Q: What does r2SCAN+rVV10 give for the reaction O-H* + MoO2Cl2 → O-MoO2Cl* + HCl at a full inhibitor layer of phenylphosphonic acid (bound by PhPO3H2 + OH* → PC6H6O3* + H2O; 3.4 per nm²), less one molecule per cell, on OH-terminated amorphous SiO$_{2}$ (4.1 OH nm⁻²) (simulation cell cross-section 1.45 nm²) (remark: one patch of a glass that a learned potential made; the slab has a lower form)?
A: The reacting H-Cl distance at the transition state is 1.31 Å, the reacting Mo-O distance at the transition state is 2.04 Å, the reacting O-H distance at the transition state is 1.82 Å and the reacting Mo-Cl distance at the transition state is 2.87 Å.